First-principles data

At the r2SCAN meta-GGA level, VNiH3 (space group Cmcm) shows a max. atomic moment of 1.29 μ_B, a magnetization of 0.00 T, a magnitude of the spin polarisation of the Fermi-level density of states of 0.0 % and an energy of the lowest non-ferromagnetic order relative to the ferromagnetic state of -150 meV per magnetic atom.
According to HSE06+D3, YMg2Se2I3 (space group C2/m) has a volume per atom of 28.4 Å³ per atom.